First-principles data

1. La2Ni2Al in C2/c, (110) surface, ending in 2 La over Ni: r2SCAN WF 2.62 eV